{"compound": "freestanding (101)-oriented HfO₂ thin film 12 cation layers thick, cut from the ferroelectric orthorhombic Pca2_1 phase", "system": "polarization along c, 1 F⁻ adsorbed on the positive surface and 1 O replaced by F on the negative surface per 36 Å² cell", "method": "r2SCAN+rVV10", "remark": "not checked against measurements; the k-mesh can miss a band edge", "ionization potential E_vac − E_VBM at the positively polarized surface [eV]": 6.95, "ionisation energy I of the surface with negative bound charge [eV]": 7.35, "P+ surface electron affinity [eV]": 2.70, "electron affinity χ of the negatively poled surface [eV]": 3.10, "calculated bandgap energy (counting any surface states) [eV]": 4.25}
{"compound": "unsupported 5-cation-layer ZrO₂ (100) slab cleaved from the monoclinic P21/c phase", "system": "no adsorbates", "method": "one-shot HSE06 on r2SCAN+rVV10 orbitals and geometries", "remark": "not checked against measurements; the k-mesh can miss a band edge", "ionisation energy I measured to the upper of the slab's two vacuum levels [eV]": 8.22, "ionization potential (IP) at the face with the lower vacuum level [eV]": 7.95, "χ (face with higher E_vac) [eV]": 3.07, "electron affinity relative to the lower of the film's two vacuum levels [eV]": 2.81, "calculated bandgap energy (counting any surface states) [eV]": 5.14}